crystal; symmetry; functional; theoretical E_g [eV]
Mg2Hf2AsP3; Pm, monoclinic; HSE06 hybrid DFT; 0.00